formula	case	method	remark	equilibrium trap charge state with the Fermi level at E_v of Al0.25Ga0.75N [e]	stable charge state for the Fermi level at the Al0.25Ga0.75N conduction band minimum [e]
Si DB (3 N back-bonds) with Sb on the Si site, Si3N4 on polar Al0.25Ga0.75N, near-interface	5.1 Å into the amorphous Si3N4 from interface 2, the N face, (000-1), of Al0.25Ga0.75N against Si3N4	HISS	one site in one model; shallow levels aren't counted; its depth differs with its charge	2	-2
complex of one nitrogen vacancy and 2 fluorine atoms near the interface of Al2O3 on Al0.25Ga0.75N(0001)	1.5 Å into the Al0.25Ga0.75N from interface 1, the Ga face, (0001), of Al0.25Ga0.75N against Al2O3	HSE	one site in one model; shallow levels aren't counted; includes a wider rearrangement of the stack	1	-1
interstitial O near SiO2 on polar Al0.25Ga0.75N faces	0.4 Å into the amorphous SiO2 from interface 2, the N face, (000-1), of Al0.25Ga0.75N against SiO2, bonded to 1 N + 1 Si at charge +1, bonded to 1 Al + 1 Ga + 1 Si at charge -2	HISS	one site in one model; shallow levels aren't counted; includes a wider rearrangement of the stack	1	-2